1. gaseous Ga(tBu)2, name: bis(tert-butyl)gallium: binary-encounter-Bethe (BEB) theory on Hartree-Fock orbitals with an ωB97M-V threshold (remark: not checked against measurements) σ_max (total electron-impact ionization) 24.9 Å², peak position of the electron-impact ionization cross section 73 eV
2. excess W atom in non-crystalline W2N, relaxed from the largest voids, site-averaged: RPBE on r2SCAN geometries (remark: not checked against measurements; a learned potential made the glass; the glass settled further at some sites) insertion energy relative to bulk W 0.61 eV
3. amorphous InGaZnO_x (In/Ga/Zn molar ratio 4/1/1), O atom (bonded to 2 Ga and 1 Zn; 2.28 Å from the defect) at an O vacancy (charge +2; the missing O was bonded to 3 In and 1 Ga; nearest metals In at 2.2 Å, Ga at 2.2 Å, In at 2.4 Å, In at 2.7 Å and Zn at 3.0 Å): LAK on r2SCAN geometries (remark: such values missed their lab check; a learned potential made the glass; includes a lasting rearrangement of the glass) ¹⁷O quadrupole coupling C_Q (eQV_zz/h) 4.37 MHz
4. elementary step AlH(CH3)Cl* → AlHCl* + CH3* on RhAl(110) with mixed Al/Rh termination: harmonic transition-state theory on rev-vdW-DF2 (remark: this method missed its lab check on barriers) log10 of the forward rate constant in s⁻¹ at 200 °C 5.7, log10 of the forward rate constant in s⁻¹ at 300 °C 6.9, log10 of the forward rate constant in s⁻¹ at 400 °C 7.7, log10 of the reactive sticking probability at 300 °C 0.0
5. Si(110), with one H on each top Si atom, etch step (*Si)(*SiH)SiCl2 + HCl(g) → (*SiH)SiCl3 + *SiH (HCl breaking the Si-Si back bond; once the site has reacted with 1 HCl), 1.25 nm² cell: HSE06-D3(BJ)//r2SCAN+rVV10 (remark: its k-points omit Γ, so the gap may be too wide) theoretical pre-reaction bandgap of the thin slab with surface states 2.47 eV, highest occupied level of the slab relative to the vacuum level before reaction -5.81 eV, E_LUMO − E_vac of the slab before reaction -3.34 eV, theoretical thin-slab bandgap (transition state, surface states included) 1.17 eV, theoretical electronic gap of the thin slab model with surface-bound products, counting surface states 2.54 eV
6. amorphous HfO2 with 6.7×10¹⁴ OH/cm², reaction C3H9OSi* + H* → C3H10OSi at a full inhibitor layer of hexamethyldisilazane (bound by SiMe3(NHSiMe3) + H* → SiC3H9* + SiC3H11N; 2.5 per nm²), surface cell area 1.19 nm²: transition-state theory on optB88-vdW//r2SCAN+rVV10 (remark: r2SCAN+rVV10 missed its lab check on layers' densities and losses; one patch of a glass that a learned potential made) Arrhenius activation energy for the forward reaction (250 °C) 0.65 eV, log10 of the first-order rate constant of the forward reaction in s⁻¹ at 250 °C 6.1, Arrhenius desorption energy E_des of the gaseous product, T = 250 °C 1.45 eV, log10 of the desorption rate constant of the gaseous product in s⁻¹ at 250 °C 4.5
7. SiF2* on Si/Ti-terminated Ti5Si3(0001): r2SCAN+rVV10//rev-vdW-DF2 (remark: the same calculation in rev-vdW-DF2 missed its lab check; run without spin, with rev-vdW-DF2's change with spin added; the program warned about an electronic state) surface binding energy of the adsorbate, E_b (negative if bound) -3.06 eV, ΔE_f (vs. HF(g), SiH4(g), H2(g)) -3.91 eV
8. gaseous VEtCl3, name: trichloro(ethyl)vanadium: ωB97M-V//ωB97X-D3(BJ) change in cation energy upon geometry optimization from the neutral structure -0.26 eV, ΔE_relax (anion, neutral geometry → anion geometry) -0.50 eV
9. otherwise H-covered Si(001)-2×1, with its top three layers of Ge, reaction Cl* + H* → HCl(g) (recombinative desorption) at neighbouring atoms of two dimers in one row (Ge-Cl and Ge-H), 2.36 nm² supercell: HSE06-D3(BJ)//r2SCAN+rVV10 (remark: not checked against measurements) ΔE to the non-interacting products (reaction energy) 2.38 eV
10. amorphous InGaZnO_x (In/Ga/Zn molar ratio 1/3/6), Zn atom (bonded to 4 O; to 5 O without the defect; 2.38 Å from the defect) at an O vacancy holding two H (charge +2; as one H on metal and a hydroxyl; the missing O was bonded to 1 Ga and 3 Zn; nearest metals Ga at 1.7 Å, Zn at 2.0 Å, Zn at 2.1 Å, Zn at 2.4 Å and Ga at 3.3 Å): HSE06 on r2SCAN geometries (remark: such values missed their lab check; a learned potential made the glass; includes a lasting rearrangement of the glass) C_Q(⁶⁷Zn) -15.7 MHz
11. α-cristobalite SiO2(101) surface with 4.9 single silanol groups per nm², O atom (in C3H7AlO; bonded to C and Al; accepting an H bond from O) of the adsorbed product of the step O-AlMe(OiPr)* + H → O-Al(OiPr)* + CH4 (earlier: AlMe2(OiPr) monomer binds at O-H and loses Me as CH4), coverage = 0.61/nm2: HSE06 ΔSCF on r2SCAN+rVV10 geometries (remark: its lab check passed, but had no case like this; the product may have lower forms) binding energy E_b of the oxygen 1s level with respect to the vacuum level of the surface without adsorbates (calibrated to one measured line) 536.73 eV, O 1s binding energy shift relative to the substrate peak -1.22 eV
12. gas-phase reaction Ru(C2H5)Cp(CO) + C6H5OH → RuH(OC6H5)(C2H5)Cp(CO), second reactant: a molecular model of a phenolic hydroxyl; surface modeled: an oxidised carbon mask, or a resist: PW6B95-D3(BJ)//ωB97X-D3(BJ) (remark: not checked against measurements; a species has a lower, rearranged form) enthalpy change of the reaction at 298 K 42.7 kJ/mol
13. the reaction Ru(EtCp)2(g) + CH3OH(g) → Ru(s) + 2 EtCpH(g) + HCHO(g), EtCpH: 1-ethylcyclopentadiene: ωB97M-V with measured sublimation enthalpies (remark: this method missed its lab check) ΔH_298K for the reaction 1.19 eV
14. gaseous InF3(thf), name: trifluoro(tetrahydrofuran)indium: r2SCAN-D4//ωB97X-D3(BJ) (remark: not checked against measurements) vertical ionization potential 10.72 eV, first adiabatic ionization energy (cation relaxes to a rearranged structure) 9.45 eV, vertical first electron affinity 0.30 eV, adiabatic electron affinity EA_ad (anion fragments into a weakly bound complex) 1.63 eV, vertical electron detachment energy of the weakly bound anionic fragment complex 3.80 eV
15. gaseous Ru(C6H6)(C4H6), name: (benzene)(butadiene)ruthenium: B2GP-PLYP-D3(BJ)//ωB97X-D3(BJ) (remark: not checked against measurements) vertical ionization potential 7.18 eV, adiabatic IP 6.63 eV
16. aqueous conversion of [Ni(NO3)(OH)(H2O)4] (octahedral, triplet, ligand bound by 1 O) to [Ni(NO3)(OH)(H2O)3] (square pyramidal, triplet, ligand bound by 1 O), balanced by liquid water; ligand, in any protonation state: nitrate: PBE0-D3(BJ)/SMD//B3LYP-D4 with no outer waters (remark: not checked against measurements) standard Gibbs energy difference (products − reactants) at 25 °C 8.5 kJ/mol